Compound & System & Functional & Remark & N 1s binding energy shift with respect to N bound to 2 C and one Si in gaseous tris(dimethylamino)silane [eV] \\
\hline
a-InGaZnO$_{4}$ with OH coverage of 6.9 nm⁻² & N atom (in C6H18N3Si; bonded to 2 C and Si; accepting an H bond from O; one of 3 alike) of reacted SiH(NMe2)3 (split into C6H18N3Si (on O) and H (on Ga)), surface coverage 0.86 nm⁻² & HSE06 ΔSCF on r2SCAN+rVV10 geometries & not checked against measurements; one small patch, and a learned potential made the glass; the surface is metastable, as it has a lower form; other products may be lower & -0.19 \\